CoSbO2(PO4) (space group P-1) by r²SCAN+U+rVV10 → E_form -1.88 eV/atom
PdGa2O5 (space group C2/m) by r²SCAN+rVV10 → E_form -1.50 eV/atom
PdAu2 (space group Immm) by r²SCAN → E_form -0.10 eV/atom
Sc3Hf4N8 (space group C2/m) by r²SCAN → E_form -1.96 eV/atom
Lu2CoRu3 (space group R-3m) by r²SCAN → E_form -0.34 eV/atom
Ta5Re2Os8Al5 (space group I4/mmm) by r²SCAN → E_form -0.58 eV/atom
MgMoO4 (space group Cmcm), no spin by r²SCAN → E_form -2.48 eV/atom [measured: MgMoO4 (C2/m): formation enthalpy = -1400.1 kJ/mol (298 K)]
Ba2GaO3 (space group Pc) by r²SCAN → E_form -2.52 eV/atom
CuAlSeS (space group Pna21) by HSE06 → E_form -0.89 eV/atom
LaGeO2(PO4) (space group P21/c) by r²SCAN+rVV10 → E_form -2.70 eV/atom
CaZr5C3 (space group P21/m) by r²SCAN → E_form -0.68 eV/atom
MoCrB4 (space group R3m) by r²SCAN → E_form -0.38 eV/atom
Na3LaOs2Si2O12 (space group Pn-3) by HSE06 → E_form -1.99 eV/atom
RuSi2O6 (space group P21/c) by r²SCAN → E_form -2.31 eV/atom
MoAu3P2 (space group P-6m2) by r²SCAN+rVV10 → E_form -0.15 eV/atom
CeScCdH7 (space group Immm) by r²SCAN+rVV10 → E_form -0.38 eV/atom
Zn5CN2 (space group P3) by r²SCAN+rVV10 → E_form -0.01 eV/atom
Fe3O4F (space group Cmcm) by r²SCAN → E_form -1.76 eV/atom
LiMg2CoFeS5 (space group P3m1) by r²SCAN → E_form -1.04 eV/atom
Ac2Fe3Si4 (space group Cmcm) by r²SCAN → E_form -0.42 eV/atom
Sr4O3 (space group P4/nmm) by r²SCAN → E_form -2.50 eV/atom
La3Zr5Ta2 (space group P4/mmm) by r²SCAN → E_form 0.15 eV/atom
LuSc3O6 (space group R-3) by r²SCAN → E_form -3.78 eV/atom
HgSnAs2 (space group I-42d) by r²SCAN → E_form -0.05 eV/atom